Computed values

At the r2SCAN level, Mn2FeN3 (space group Cmcm, #63) shows a largest atomic moment of 3.15 μB, a magnetisation of 0.00 T, a size of the spin polarisation at Fermi level of 0.00 % and a lead of parallel spins over the best other order of -243.9 meV per magnetic atom. At the r2SCAN level, Co2ZrO6 (space group Pbcn, #60) (remark: the magnetic order is undecided) shows a largest atomic moment of 0.56 μB, a magnetisation of 0.28 T and a lead of parallel spins over the best other order of 1 meV per magnetic atom. At the r2SCAN level, KSr3Ir2Ta2O12 (space group Pn-3, #201) shows a largest atomic moment of 0.23 μB, a magnetisation of 0.05 T, a size of the spin polarisation at Fermi level of 77 % and a lead of parallel spins over the best other order of 9 meV per magnetic atom. At the r2SCAN level, α-K3NiO2 (remark: the magnetic order is undecided) shows a largest atomic moment of 0.81 μB, a magnetisation of 0.09 T and a lead of parallel spins over the best other order of 0.0 meV per magnetic atom. According to r2SCANh, Mg15NiSn16P32 (space group P-4, #81) (remark: the magnetic order is undecided) has a largest atomic moment of 1.18 μB and a magnetisation of 0.01 T. According to r2SCAN+rVV10, Cr23RuO72 (space group Pm, #6) (remark: the magnetic order is undecided) has a largest atomic moment of 0.61 μB and a magnetisation of 0.02 T. At the r2SCAN level, VMn8Si2B9 (space group Cmcm) (remark: the magnetic order is undecided) shows a largest atomic moment of 2.32 μB and a lead of parallel spins over the best other order of -12 meV per magnetic atom. At the r2SCAN level, Ag8CdAl6TcF32 (space group P-1) (remark: the magnetic order is undecided) shows a largest atomic moment of 1.65 μB, a magnetisation of 0.06 T and a lead of parallel spins over the best other order of 0.0 meV per magnetic atom. According to r2SCAN, VPt4Ag3 (space group R-3m, #166) has a largest atomic moment of 1.81 μB, a magnetisation of 0.00 T, a size of the spin polarisation at Fermi level of 0.00 % and a lead of parallel spins over the best other order of -56 meV per magnetic atom. According to r2SCAN+U, pyroxmangite (MnSiO3) (space group P-1) (remark: the magnetic order is undecided) has a largest atomic moment of 4.26 μB, a magnetisation of 0.00 T and a lead of parallel spins over the best other order of -7 meV per magnetic atom. At the r2SCAN+rVV10 level, Tl7RuP8O16F16 (space group C2/m, #12) (remark: the magnetic order is undecided) shows a largest atomic moment of 2.34 μB, a magnetisation of 0.05 T and a lead of parallel spins over the best other order of 0.0 meV per magnetic atom. According to r2SCAN+rVV10, ScHf2Ge4VSe12 (space group P3, #143) (remark: the magnetic order is undecided) has a largest atomic moment of 1.99 μB, a magnetisation of 0.05 T, a size of the spin polarisation at Fermi level of 63 % and a lead of parallel spins over the best other order of 0.0 meV per magnetic atom. In the lab, UOTe (P4/nmm) shows an ordered moment of 2 μB (PbFCl type, for U). At the r2SCAN+rVV10 level, UOTe (space group P4/nmm, #129) shows a largest atomic moment of 1.77 μB, a magnetisation of 0.39 T, a size of the spin polarisation at Fermi level of 59 % and a lead of parallel spins over the best other order of 5 meV per magnetic atom. At the r2SCAN+U level, FeCrO(PO4) (space group Pnma, #62) shows a largest atomic moment of 3.41 μB, a magnetisation of 0.13 T and a lead of parallel spins over the best other order of -24 meV per magnetic atom. According to r2SCAN+rVV10, KTa14Si14N35 (space group P-6, #174) (remark: the magnetic order is undecided) has a largest atomic moment of 0.08 μB, a magnetisation of 0.05 T and a size of the spin polarisation at Fermi level of 64 %. At the r2SCAN level, MnCoPd2 (space group Fm-3m, #225) shows a largest atomic moment of 4.15 μB, a magnetisation of 0.51 T, a size of the spin polarisation at Fermi level of 33 % and a lead of parallel spins over the best other order of -23 meV per magnetic atom.